## IrAl intermetallic [#221], W diffusion via vacancies, occupying the Ir lattice site, associated with a missing Ir atom
optB86b-vdW on r²SCAN geometries results
remark: the same calculation in r2SCAN missed its lab check; may not be converged with the cell's size; a structure wasn't relaxed in its final electronic state; an upper bound
activation energy of diffusion at a fixed vacancy concentration: 4.85 eV

## a shorted capacitor of polar (Pca21) ZrO2 (001) between W(110) electrodes, 8 cation planes thick, bcc W strained to fit the film, abrupt single-domain model, polarization counted from cubic fluorite, with 1/2 O removed for each outermost cation at its top interface, polarized toward the top interface, at the interface that the polarization points toward
r²SCAN+rVV10 results
remark: not checked against measurements; the film reconstructed here
interplanar distance from the film's interfacial cation layer to the nearest electrode plane: 2.49 Å
electrode rumpling (first atomic layer): 0.28 Å
areal Bader charge density of the nearer half of the electrode: -2.88 e/nm²
average atoms-in-molecules (AIM) charge q(O) of the film's outermost oxygen: -1.27 e
maximum height of the film's O atoms above its outermost cation plane: 0.39 Å

## Si-I, pair made of an interstitial Li atom and the vacancy (Li(i)–Va(Si)), charge +1, spin 1, about C3v symmetry, nucleus: Si with 3 Si at 2.32 to 2.35 Å and 1 Li at 2.48 Å, with the most spin, mean of 3 alike
DD-PBE0 on HSE06 geometries results
remark: the isotropic part lacks core polarization
²⁹Si Fermi contact term: -36.1 MHz
²⁹Si dipolar hyperfine coupling T (A∥ = a_iso + 2T): -20.6 MHz

## cubic Y2O3, pair made of an Al-on-Y substitution and an Al-on-Y substitution (AlY–AlY), most stable geometry for each charge state
HSE06 hybrid DFT results
remark: the supercell may bias an open shell's anisotropy; unreliable, as a carrier is only weakly bound; not checked against measurements
ε(0/-1) − E_VBM at ΔV/V = +1.5% (hydrostatic): 5.134 eV
(0/-1) transition level above the valence band maximum under +2% biaxial (001) in-plane strain, for the lowest-energy orientation: 5.124 eV
ε(0/-1) − E_VBM for the lowest-energy orientation under [110] uniaxial stress at +1% strain: 5.194 eV

## short-circuited Ru(0001)/HfO2(111)/Ru(0001) capacitor with a polar Pca2_1 film, 6 cation planes thick, hcp Ru strained to fit the film, abrupt single-domain model, polarization counted from cubic fluorite, with 1 O removed for each outermost cation at its top interface, polarized away from the top interface, at the interface that the polarization points toward
r²SCAN+rVV10 results
remark: not checked against measurements
areal density of contacts between oxygen in the film and ruthenium in the electrode: 6.7 per nm²
shortest distance from a film oxygen atom to an electrode ruthenium atom: 2.05 Å
average contact length d_avg from oxygen in the film to ruthenium in the electrode: 2.10 Å
areal density of contacts between hafnium in the film and ruthenium in the electrode: 31.2 per nm²
shortest distance from a film hafnium atom to an electrode ruthenium atom: 2.94 Å
average contact length d_avg from hafnium in the film to ruthenium in the electrode: 3.34 Å

## bare diamond(100), with symmetric dimers (2×1), C atom (in C8H23HfN4; bonded to 2 H and N, and to C of the surface) of reacted Hf(NMe2)4 (split into C8H23HfN4 (on C) and H (on C)), coverage 0.99 per nm²
PBEsol ΔSCF on r²SCAN+rVV10 geometries results
remark: its lab check passed, but had no case like this; other products may be lower
binding energy Eb of the carbon 1s level with respect to the vacuum level of the surface without adsorbates (calibrated to one measured line): 291.17 eV
C 1s relative binding energy (substrate line set to zero): 0.10 eV

## gaseous Ru(NMe2)2, name: bis(dimethylamido)ruthenium
G0W0@ωB97X-D3(BJ)//ωB97X-D3(BJ) results
remark: not checked against measurements
IE of occupied level 7, numbered from the top with degenerate levels merged: 8.8 eV
IE of occupied level 8, numbered from the top with degenerate levels merged: 9.5 eV
IE of occupied level 9, numbered from the top with degenerate levels merged: 11.4 eV
IE of occupied level 10, numbered from the top with degenerate levels merged: 11.9 eV
IE of occupied level 11, numbered from the top with degenerate levels merged: 12.4 eV
IE of occupied level 12, numbered from the top with degenerate levels merged: 12.9 eV

## a-InZnO (In:Zn = 1:5), Zn atom (bonded to 4 O; 3.30 Å from the defect) at interstitial H (charge +1; as a hydroxyl; nearest metals Zn at 2.3 Å, Zn at 2.4 Å, Zn at 2.8 Å, Zn at 2.8 Å and Zn at 2.8 Å)
LAK on r²SCAN geometries results
remark: such values missed their lab check; a learned potential made the glass
⁶⁷Zn quadrupolar coupling constant C_Q: 27.6 MHz

## θ-Al2O3, pair made of a vacant Al site and a N-on-O substitution (VAl–NO), charge -1, spin 1/2, on the Al site with 4 O at a mean 1.77 Å and the O site with 3 Al at a mean 1.79 Å, about C1 symmetry, nucleus: O with 4 Al at 1.90 to 1.95 Å, 2.59 Å from the atom with the most spin
PBEsol on HSE06 geometries results
remark: this charge is never the stable one
¹⁷O Fermi contact term: -8.59 MHz
A_dip(¹⁷O) (A∥ = A_iso + 2A_dip): -4.21 MHz
¹⁷O CQ: 2.57 MHz
atomic spin population (Voronoi partitioning): 0.025 electrons

## amorphous oxide with a metal composition of In:Ga:Zn = 2:1:3, H atom (of a hydroxyl; nearest O at 1.005 and 1.64 Å; its O has In at 2.20 Å (which has 5 O), Zn at 2.26 Å (5 O), In at 2.40 Å (6 O)) at interstitial H (charge +1; as a hydroxyl; nearest metals In at 2.5 Å, In at 2.6 Å, Ga at 2.6 Å, Zn at 2.7 Å and In at 2.7 Å)
LAK on r²SCAN geometries results
remark: such values missed their lab check, which had only other elements; a learned potential made the glass
²H quadrupolar coupling constant (C_Q): 0.175 MHz
EFG tensor asymmetry: 0.07

## a regular O atom near the interface of amorphous SiO2 on β-Ga2O3(-201), 1.0 Å into the β-Ga2O3 from interface 1, total charge +1, reaction: O-H → H on another O, sought towards the channel's middle
r2SCAN meta-GGA results
remark: one path at one site in one model; not checked against measurements
Ea (forward): 1.85 eV
activation energy for the reverse reaction, Ea,r: 1.88 eV
energy difference between final and initial states, E_f − Ei: -0.03 eV

## bare m-HfO2(-111) surface, F atom (in C5HF6O2; bonded to C, and to Hf of the surface) of reacted hexafluoroacetylacetone (enol) (split into C5HF6O2 (on Hf) and H (on O)), adsorption density 0.76 nm⁻²
HSE06 ΔSCF on r²SCAN+rVV10 geometries results
remark: not checked against measurements; other products may be lower
ΔEB(F 1s) vs. F bonded to C in gas-phase Hhfac, mean of 3 alike atoms: -0.81 eV